Calculated properties

| Formula | Space group | System | Functional | Optical absorption threshold at 10 per micron [eV] | Reflectivity at 589 nm [%] | n at 589 nm | Extinction coefficient k at 589 nm | n at 193 nm | Extinction coefficient k at 193 nm |
|---|---|---|---|---|---|---|---|---|---|
| ordered Ba0.25Sr0.75O2 | Pmm2 | shear strain of +3.38% between the [001] and [100] directions | evGW0@r²SCAN | 7.202 | 5.266 | 1.596 | 0.000 | 1.790 | 0.124 |